We ran DFT (r2SCAN) on LiSiB in F-43m (temperature: 300, carriers: electrons, doping: 19) and found that its thermoelectric power factor (PF) anisotropy ratio, best/worst axis, with electron doping optimised for the best axis (AMSET, T = 300 K) is 1.0, its maximum n-type thermoelectric figure of merit at 300 K for an assumed κ_L is 0.90, its electron DP constant is 3.3 eV, its electronic relative permittivity ε_el provided to AMSET is 10.7, its static permittivity entered in the AMSET transport calculation is 13.2 and its effective PO phonon energy ħω_PO is 87 meV.